First-principles data

With r2SCAN+U, we obtain for Li3MnFe3O8 (R-3m, rhombohedral) an E_f of -1.92 eV atom⁻¹.
With r²SCAN, we obtain for BaCdSi (P63/mmc, hexagonal) an E_f of -0.44 eV atom⁻¹.
With GGA-PBE, we obtain for In2MoO4 (C2/c, monoclinic) an E_f of -1.53 eV atom⁻¹.
Calculations on MgWTe2Cl2 (P3m1, trigonal) with r2SCAN+rVV10 yield an E_f of -1.14 eV atom⁻¹.